Computed values

formula  case  functional  remark  result
decomposition of surface-bound CH3CH2OH to surface-bound CH2CH2OH and hydrogen adatom on Rh(111)  -  harmonic transition-state theory on r2SCAN+rVV10//rev-vdW-DF2  the same calculation in rev-vdW-DF2 missed its lab check on barriers; the slab's lower magnetic state isn't used  log10(k_1/s⁻¹), forward step, T = 200 °C 7.0; log10(k_1/s⁻¹), forward step, T = 300 °C 7.9; log10(k_1/s⁻¹), forward step, T = 400 °C 8.5; 300 °C reverse rate constant per site at unit coverages, log10(k/s⁻¹) 6.7; reactive sticking coefficient at 300 °C (log10) -0.6
reaction N2* → 2 N* on Al-terminated γ-TiAl(110)  -  harmonic transition-state theory on rev-vdW-DF2  this method missed its lab check on barriers  log10(k_1/s⁻¹), forward step, T = 200 °C 9.7; log10(k_1/s⁻¹), forward step, T = 300 °C 10.3; log10(k_1/s⁻¹), forward step, T = 400 °C 10.7; 300 °C reverse rate constant per site at unit coverages, log10(k/s⁻¹) -15.7; reactive sticking coefficient at 300 °C (log10) 0.0
the reaction Ru(EtCp)2* → Ru(cyclo[C(CH2CH3)CCHCHCH])(EtCp)* + H* on Ru(10-15)  -  harmonic transition-state theory on r2SCAN+rVV10//rev-vdW-DF2  the same calculation in rev-vdW-DF2 missed its lab check on barriers; the barrier may be too low, as DFT didn't follow the whole path  log10(k_1/s⁻¹), forward step, T = 200 °C 6.3; log10(k_1/s⁻¹), forward step, T = 300 °C 7.4; log10(k_1/s⁻¹), forward step, T = 400 °C 8.2; 300 °C reverse rate constant per site at unit coverages, log10(k/s⁻¹) -13.3; reactive sticking coefficient at 300 °C (log10) 0.0
decomposition of surface-bound MoO2Br to surface-bound MoO2 and bromine adatom on Mo(110)  -  harmonic transition-state theory on optB88-vdW//rev-vdW-DF2  the same calculation in rev-vdW-DF2 missed its lab check on barriers; an earlier saddle may be higher  log10(k_1/s⁻¹), forward step, T = 200 °C 9.4; log10(k_1/s⁻¹), forward step, T = 300 °C 9.9; log10(k_1/s⁻¹), forward step, T = 400 °C 10.3; 300 °C reverse rate constant per site at unit coverages, log10(k/s⁻¹) 5.9
reaction Ir(hfac)* + O* → Ir(CF3C(O)CC(CF3)O)* + OH* on Ir(211)  hfac: hexafluoroacetylacetonate  harmonic transition-state theory on RPBE//rev-vdW-DF2  -  log10 of the forward rate constant in s⁻¹ at 200 °C, per site at unit coverages 0.5; log10 of the forward rate constant in s⁻¹ at 300 °C, per site at unit coverages 2.8; log10 of the forward rate constant in s⁻¹ at 400 °C, per site at unit coverages 4.4; 300 °C reverse rate constant per site at unit coverages, log10(k/s⁻¹) 2.0
reaction RuO(OH)* → RuO* + OH* on Ru/Si-terminated CsCl-type RuSi(110)  -  harmonic transition-state theory on optB88-vdW//rev-vdW-DF2  the same calculation in rev-vdW-DF2 missed its lab check on barriers  log10(k_1/s⁻¹), forward step, T = 200 °C 6.1; log10(k_1/s⁻¹), forward step, T = 300 °C 7.3; log10(k_1/s⁻¹), forward step, T = 400 °C 8.1; 300 °C reverse rate constant per site at unit coverages, log10(k/s⁻¹) 7.5
dissociation of Al(CH3)3* into Al(CH3)2* and CH3* on the Al/Ni-terminated NiAl(110) surface precovered with 22.4 Ni atoms per nm²  0.94 nm² cell  harmonic transition-state theory on rev-vdW-DF2  this method missed its lab check on clean surfaces' barriers; the surface itself rearranges; the program warned about an electronic state; the layer rearranges into a higher form than its reference, and a lower one may exist; an adsorbed state may be short-lived; may be too fast, as any rise to the separated fragments isn't counted  log10(k_1/s⁻¹), forward step, T = 200 °C 11.6; log10(k_1/s⁻¹), forward step, T = 300 °C 11.8; log10(k_1/s⁻¹), forward step, T = 400 °C 12.0
C2H4* → CH2CH* + H* on the Si-terminated tetragonal MoSi2(112) surface  -  harmonic transition-state theory on RPBE//rev-vdW-DF2  the surface itself rearranges  log10(k_1/s⁻¹), forward step, T = 200 °C 0.2; log10(k_1/s⁻¹), forward step, T = 300 °C 2.4; log10(k_1/s⁻¹), forward step, T = 400 °C 4.0; 300 °C reverse rate constant per site at unit coverages, log10(k/s⁻¹) 0.3; reactive sticking coefficient at 300 °C (log10) -8.9
the reaction SiI2N(C(CH3)(NCH3))(CH3)* → Me-amd* + SiI2* on Ni-terminated δ-Ni2Si(100) (axes b < a < c)  Me-amd: N,N'-dimethylacetamidinate  harmonic transition-state theory on r2SCAN+rVV10//rev-vdW-DF2  the same calculation in rev-vdW-DF2 missed its lab check on barriers; the barrier may be too low, as DFT didn't follow the whole path  log10(k_1/s⁻¹), forward step, T = 200 °C 10.5; log10(k_1/s⁻¹), forward step, T = 300 °C 11.0; log10(k_1/s⁻¹), forward step, T = 400 °C 11.3
Al(Me-amd)(C2H5)2* → Al(Me-amd)(C2H5)* + C2H5* on the Al/Co-terminated CoAl(110) surface  Me-amd: N,N'-dimethylacetamidinate  harmonic transition-state theory on rev-vdW-DF2  this method missed its lab check on barriers  log10(k_1/s⁻¹), forward step, T = 200 °C 9.3; log10(k_1/s⁻¹), forward step, T = 300 °C 9.8; log10(k_1/s⁻¹), forward step, T = 400 °C 10.1; 300 °C reverse rate constant per site at unit coverages, log10(k/s⁻¹) 4.5; reactive sticking coefficient at 300 °C (log10) 0.0
surface decomposition of AlBrCl2* to AlCl2* + Br* on the Al termination of Al3Ti(110)  -  harmonic transition-state theory on r2SCAN+rVV10//rev-vdW-DF2  the same calculation in rev-vdW-DF2 missed its lab check on barriers  log10(k_1/s⁻¹), forward step, T = 200 °C 10.7; log10(k_1/s⁻¹), forward step, T = 300 °C 11.0; log10(k_1/s⁻¹), forward step, T = 400 °C 11.3; 300 °C reverse rate constant per site at unit coverages, log10(k/s⁻¹) 11.7; reactive sticking coefficient at 300 °C (log10) 0.0
Ta(NH3)Cl* isomerization to Ta(HCl)(NH2)* on ε-TaN(10-11) (N termination)  -  harmonic transition-state theory on RPBE//rev-vdW-DF2  only an estimate, as no saddle converged  log10(k_1/s⁻¹), forward step, T = 200 °C -4.3; log10(k_1/s⁻¹), forward step, T = 300 °C -1.4; log10(k_1/s⁻¹), forward step, T = 400 °C 0.7; log10 of the reverse rate constant in s⁻¹ at 300 °C 12.5
reaction Ni(tmeda)Cl* → Ni(tmeda)* + Cl* on Si-terminated NiSi2(111)  tmeda: tetramethylethylenediamine  harmonic transition-state theory on rev-vdW-DF2  this method missed its lab check on barriers; the barrier may be far too high, as the path may not begin at the reactant's lowest pose  log10(k_1/s⁻¹), forward step, T = 200 °C 8.8; log10(k_1/s⁻¹), forward step, T = 300 °C 9.7; log10(k_1/s⁻¹), forward step, T = 400 °C 10.4; 300 °C reverse rate constant per site at unit coverages, log10(k/s⁻¹) 5.3
surface decomposition of SiHCH2CHCH2* to SiCH2CHCH2* + H* on the Si termination of CoSi2(111)  -  harmonic transition-state theory on RPBE//rev-vdW-DF2  -  log10(k_1/s⁻¹), forward step, T = 200 °C 6.7; log10(k_1/s⁻¹), forward step, T = 300 °C 8.0; log10(k_1/s⁻¹), forward step, T = 400 °C 8.9; 300 °C reverse rate constant per site at unit coverages, log10(k/s⁻¹) 1.7
dissociation of cyclo[CH(SiI)CHCHCHCH]* into cyclo[CH(Si)CHCHCHCH]* and I* on the Si-terminated IrSi(011) surface (axes b < a < c)  -  harmonic transition-state theory on optB88-vdW//rev-vdW-DF2  the same calculation in rev-vdW-DF2 missed its lab check on barriers  log10(k_1/s⁻¹), forward step, T = 200 °C 9.0; log10(k_1/s⁻¹), forward step, T = 300 °C 9.7; log10(k_1/s⁻¹), forward step, T = 400 °C 10.2; 300 °C reverse rate constant per site at unit coverages, log10(k/s⁻¹) 9.1
the reaction AlO* → Al* + O* on W(110)  -  harmonic transition-state theory on r2SCAN+rVV10//rev-vdW-DF2  the same calculation in rev-vdW-DF2 missed its lab check on barriers  log10(k_1/s⁻¹), forward step, T = 200 °C 11.6; log10(k_1/s⁻¹), forward step, T = 300 °C 11.8; log10(k_1/s⁻¹), forward step, T = 400 °C 11.9; 300 °C reverse rate constant per site at unit coverages, log10(k/s⁻¹) 7.5
WCl6* + Si* → WCl5* + SiCl* on Si-terminated tetragonal WSi2(112)  -  harmonic transition-state theory on rev-vdW-DF2  this method missed its lab check on barriers  log10 of the forward rate constant in s⁻¹ at 200 °C, per site at unit coverages 4.7; log10 of the forward rate constant in s⁻¹ at 300 °C, per site at unit coverages 6.1; log10 of the forward rate constant in s⁻¹ at 400 °C, per site at unit coverages 7.1; 300 °C reverse rate constant per site at unit coverages, log10(k/s⁻¹) -1.9
fragmentation of surface-bound Mo(N(CH3)2)(NH3) into Mo(NH3) and N(CH3)2 adsorbates on Mo/N-terminated beta-Mo2N(001)  -  harmonic transition-state theory on r2SCAN+rVV10//rev-vdW-DF2  the same calculation in rev-vdW-DF2 missed its lab check on barriers  log10(k_1/s⁻¹), forward step, T = 200 °C 5.2; log10(k_1/s⁻¹), forward step, T = 300 °C 6.7; log10(k_1/s⁻¹), forward step, T = 400 °C 7.8; 300 °C reverse rate constant per site at unit coverages, log10(k/s⁻¹) 10.1
the reaction cyclo[CH(CH2CH3)CH2CH2CH2CH2]* → cyclo[C(CH2CH3)CH2CH2CH2CH2]* + H* on Al-terminated RuAl(100)  -  harmonic transition-state theory on optB88-vdW//rev-vdW-DF2  the same calculation in rev-vdW-DF2 missed its lab check on barriers  log10(k_1/s⁻¹), forward step, T = 200 °C -4.4; log10(k_1/s⁻¹), forward step, T = 300 °C -1.6; log10(k_1/s⁻¹), forward step, T = 400 °C 0.5; 300 °C reverse rate constant per site at unit coverages, log10(k/s⁻¹) -0.2; reactive sticking coefficient at 300 °C (log10) -12.6
the reaction Ti(N(CH3)2)2* + H* → Ti(N(CH3)2)* + HN(CH3)2* on Si-terminated C49-TiSi2(021) (axes a < c < b)  -  harmonic transition-state theory on optB88-vdW//rev-vdW-DF2  the same calculation in rev-vdW-DF2 missed its lab check on barriers; the saddle is only one stage's, and another may be higher; DFT didn't follow the whole path  log10 of the forward rate constant in s⁻¹ at 200 °C, per site at unit coverages -0.9; log10 of the forward rate constant in s⁻¹ at 300 °C, per site at unit coverages 1.8; log10 of the forward rate constant in s⁻¹ at 400 °C, per site at unit coverages 3.7; 300 °C reverse rate constant per site at unit coverages, log10(k/s⁻¹) 4.1